Task: estimate the r2SCAN result for a substitutional Ag impurity (Ag(Ge)) in diamond-cubic germanium (Fd-3m, no. 227) (in its lowest form at each charge) (remark: the spin is unsure).
Answer: lowest principal value of the elastic dipole (positive if it expands the crystal) (charge -1, Fermi level at the valence band top) -4.9 eV, middle principal value of the elastic dipole (positive if it expands the crystal) (charge -1, Fermi level at the valence band top) 6.1 eV and highest principal value of the elastic dipole (positive if it expands the crystal) (charge -1, Fermi level at the valence band top) 6.1 eV

Task: estimate the HSE06+D3(BJ)//r2SCAN+rVV10 result for a cluster of 2 Re atoms on pristine, unpassivated wurtzite ZnO(10-10) (lowest form found, unreacted with the surface) (remark: the same calculation in r2SCAN+rVV10 missed its lab check; rests on an intact structure that is metastable against reacting with the surface).
Answer: binding energy per atom against isolated adatoms (positive if bound) 1.51 eV, energy to detach one atom as an isolated adatom 3.03 eV and binding energy per atom against free atoms (positive if bound) 3.48 eV

Task: estimate the ωB97X-D3(BJ) result for the reactant complex of the gas-phase reaction Ru(C2H5)Cp(CO) + Si(NH2)(OSiH3)3 → RuH(NHSi(OSiH3)3)(C2H5)Cp(CO) (singlet; second reactant: a molecular model of an amino group on oxide; surface modeled: silicon oxynitride).
Answer: H-N distance (bond that the reaction breaks) 1.02 Å, H-N Mayer bond order (bond that the reaction breaks) 0.89, Ru-H distance (bond that the reaction forms) 2.64 Å, Ru-H Mayer bond order (bond that the reaction forms) 0.03, Ru-N distance (bond that the reaction forms) 2.17 Å and Ru-N Mayer bond order (bond that the reaction forms) 0.42

Task: estimate the DD-PBE0 on HSE06 geometries result for the Ti–P complex (Ti(Si)–P(C)) in 4H-silicon carbide (4H polytype, charge 0, spin 1/2, on the quasi-cubic site of C and the quasi-cubic site of Si, about Cs symmetry, nucleus: Ti with 4 C at 1.97 to 2.40 Å, 1 P at 2.36 Å and 1 Si at 2.63 Å, part of the defect and with the most spin) (remark: not fully relaxed).
Answer: net spin on the atom (in its Voronoi cell) 0.665 electrons